compound, space group, case, method, remark, result
the gas-phase protolysis SiBrI3 + HI → SiI4 + HBr, -, -, ωB97M-V//ωB97X-D3(BJ), -, reaction enthalpy ΔHr (298 K) 10.8 kJ mol⁻¹; Gibbs free energy of reaction at 100 °C and 1 bar 15.9 kJ mol⁻¹; Gibbs free energy of reaction at 200 °C and 1 bar 17.5 kJ mol⁻¹; Gibbs free energy of reaction at 300 °C and 1 bar 19.1 kJ mol⁻¹; Gibbs free energy of reaction at 400 °C and 1 bar 20.7 kJ mol⁻¹
"initially bare Pd(111), after adsorbing 11.4 O per nm²", -, 0.79 nm² cell, r2SCAN+rVV10, "a rebuilt layer, which a real surface needn't reach; its electronic state is in doubt; r2SCAN+rVV10's magnetism here may be an artefact", broken backbonds per supercell 8
dysprosium oxide Dy2O3, Ia-3, "Cd dopant on a Dy site (Cd_{Dy}), Wyckoff site 8a, coordination number 6 with O ligands, mean distance 2.28 Å, optimal growth conditions for this dopant, elemental-referenced chemical potentials -1.42 eV (Cd) and -7.83 eV (Dy)", r2SCAN with HSE06 band edges, the guest's 4f shell is frozen; not checked against measurements, charge-state -1 formation energy (EF at the VB maximum) 3.00 eV; charge-state -2 formation energy (EF at the VB maximum) 8.66 eV; charge-state -3 formation energy (EF at the VB maximum) 13.69 eV; formation energy for EF in the middle of the band gap 0.28 eV
H-passivated Si(111) (one H per top Si) after 7.8 per nm² of H-to-F exchange, -, "one impact of a neutral 25 eV Ar atom, incident at 0° to the surface normal, trajectory 1.72 Å from F (height 1.6 Å above the top) and 1.72 Å from a top-level Si, 0 K slab, depth zero at the host's highest atom and increasing inward", r2SCAN molecular dynamics, "the slab is thin for this impact; one trajectory, not a mean", instantaneous depth of the bombarding particle 39.3 fs into the trajectory -0.63 Å; instantaneous depth of the bombarding particle 45.3 fs into the trajectory -0.45 Å; instantaneous depth of the bombarding particle 109.6 fs into the trajectory -1.46 Å; instantaneous depth of the bombarding particle 157.6 fs into the trajectory -2.55 Å; instantaneous depth of the bombarding particle 205.6 fs into the trajectory -3.67 Å; instantaneous depth of the bombarding particle 253.6 fs into the trajectory -4.83 Å
reaction Al(C2H5)3* → Al(C2H5)2* + C2H5* on Al-terminated RuAl(100) precovered with 2.5 (EtCp) per nm², -, surface cell area 1.61 nm², harmonic transition-state theory on rev-vdW-DF2, "this method missed its lab check on clean surfaces' barriers; the barrier may be far too high, as the path may not begin at the reactant's lowest pose; the layer rearranges into a higher form than its reference, and a lower one may exist; the search may have missed a lower arrangement of the layer; any barrier to entering the layer is left out; no saddle, and the path may rise further; may be too fast, as any rise to the separated fragments isn't counted", "log10 of the probability of reaction per impinging gas molecule at 300 °C, provided the layer does not block it -9.4"
amorphous indium gallium zinc oxide with an atomic ratio of In:Ga:Zn = 1:1:2, -, "Zn atom (bonded to 4 O; 3.48 Å from the defect) at an O vacancy with one H 3.7 Å away (charge -1; as H on metal; the missing O was bonded to 2 Ga and 1 Zn; the metals nearest to the vacant site are Zn at 1.4 Å, In at 1.9 Å, Zn at 2.3 Å, Ga at 3.0 Å and Zn at 3.3 Å)", LAK on r2SCAN geometries, "such values missed their lab check; a learned potential made the glass; metals trap two of the electrons, and in HSE06 such forms are almost never as stable as charge +1", nuclear quadrupole coupling constant C_Q of ⁶⁷Zn -15.8 MHz
pristine (110) face of NiAl, -, "ordered monolayer of the sulfonic acid C6H6O3S (R-SO3H → RSO3* + ½ H2, R = phenyl), 4.33 × 10¹⁴ molecules/cm², 2 per cell", rev-vdW-DF2, -, "average number of bonds between adsorbate and surface, Nb 2.5 per molecule; mean molecule–substrate oxygen–aluminum bond distance 1.99 Å; bond length between the molecule's anchoring O atom and the substrate Ni 2.17 Å"
sapphire (Al2O3), -, "La dopant on an Al site (La_{Al}), minimum-energy configuration at every charge state", HSEsol, not checked against measurements, "Ω_rel for q = +1 with EF at the valence-band maximum 17.8 Å3; V_rel (q = +1, EF = CBM) 25.8 Å3"